First-principles data

Ti3Ta4NbC4 (space group P3m1), neutral Nb vacancy (V_Nb), 48-atom cell, from the pure elements by PBEsol → formation energy E_f 4.93 eV
Sr3CaS4 (space group P4/mmm), (110) surface, 14.7 Å film by HSE06 → computed band gap 3.49 eV
RbK2OsO4 (space group I-4m2), (1 0 0) surface, 9.5 Å film by WC → net spin moment 0.12 μ_B/atom
Zr3GeSi (space group C2/m), Sb on the Si site (Sb_Si), 1 in 6 by HSE06 → density of states within about 0.4 eV of the Fermi energy 0.562 states/eV per atom
TaNb2Si6 (space group C222), (001) surface, 6.6 Å film by r2SCAN → mean nearest-neighbour distance 2.578 Å, z_max − z_min of the slab's atomic positions 4.456 Å, shortest interatomic distance d_min 2.555 Å
Sc4FeBi (space group C2/c) by SevenNet-l3i5 (machine-learned potential) → ΔHf -0.41 eV per atom
Cu5CoPt2Ni6 (space group Cm) by r2SCAN (remark: doubtful: the cell and its end members may not have kept one structure) → alloy formation enthalpy from the Cm parent compounds Cu5Co3Ni6 and Cu5Pt3Ni6 9.808 meV atom⁻¹
K4AuCuAsP (space group Cm) by MACE-MPA-0 (machine-learned potential) → G_Hill 10.31 GPa, VRH-averaged elastic modulus E 26.64 GPa, highest phonon frequency at q = 0 for the cell used in the calculation 316.0 1/cm, alloy formation enthalpy from the C2/m parent compounds K4AuCuAs2 and K4AuCuP2 3.924 meV atom⁻¹, isotropic Poisson ratio (VRH) 0.292, longitudinal sound speed in the polycrystalline material 3.024 km/s
chalcopyrite CuInSe2 (space group I-42d), Ir substituting for In, 1 in 8 by r2SCAN → energy of substitution 2.86 eV
TiRh2Al3 (space group P4/mmm), (1 1 0) surface, 8.3 Å film by LDA → density of states within about 0.2 eV of the Fermi energy 0.672 states/eV per atom
Rh2ZnGe (space group P4/mmm) by r2SCAN+rVV10 → density of states within about 0.4 eV of the Fermi energy 0.385 states/eV per atom
Fe5Si (space group Cmmm) by PBEsol → ΔHf -0.22 eV per atom
Cd5ZnS6 (space group P31m), Br substituting for S (site 1 of 3), 1 in 18 by r2SCAN (remark: doubtful) → energy of substitution 1.18 eV
Zr3TiO8 (space group P-43m), Hf on the Ti site (Hf_Ti), 1 in 4 by r2SCAN → unit cell dimension a 5.089 Å, doped-site bond distance d_avg, averaged over the 4 nearest neighbours 1.992 Å, volume change per atom 0.699 %
GaAl2BP4 (space group P3m1), (11-20) surface, 7.4 Å film by SevenNet-l3i5 (machine-learned potential) → surface energy γ 0.48 J/m2
Sc2PtPdGa4, thin film exposing the (010) face, about 8 Å thick (on the ordered crystal's own axes), with Al for the outermost Ga by HISS → computed band gap 0.00 eV
MgC2 (space group P42/mnm), Sn on the Mg site (Sn_Mg), 1 in 8 by r2SCAN+rVV10 → computed largest energy gap near the Fermi level 1.629 eV, computed gap between the highest occupied and lowest unoccupied levels 0.694 eV
wurtzite BP, Cl on the P site (Cl_P), 1 in 36 by GAM → energy of substitution 5.32 eV
Cs2CuMnI6 (space group I4/mmm) by SevenNet-0 (machine-learned potential) → volume per atom 42.7 Å3/atom
La2Pd6Al (space group P-3m1), (10-10) surface, 14.9 Å film by r2SCAN → electron work function 3.24 eV
rhombohedral LaGaO3 (space group R-3c) by r2SCAN+rVV10 (remark: doubtful: it includes the strain energy of another functional's geometry) → ΔHf -3.04 eV per atom
BaSr2ZnF8 (space group P2/m), neutral F vacancy (V_F) (4-fold site), 36-atom cell by PBEsol → computed largest energy gap near the Fermi level 3.631 eV, computed gap between the highest occupied and lowest unoccupied levels 0.388 eV
HfGaF5 (space group C2/c), Ta on the Hf site (Ta_Hf), 1 in 4 by r2SCAN (remark: doubtful: differences from other cells or methods may come from unequal k-meshes, smearings or other settings) → max. atomic spin moment ms 0.442 μ_B
MnCo4Ge6 (space group I-42m), (0 0 1) surface, 8.5 Å film by HISS (remark: doubtful: it includes the strain energy of another functional's geometry) → surface energy γ 1.20 J/m2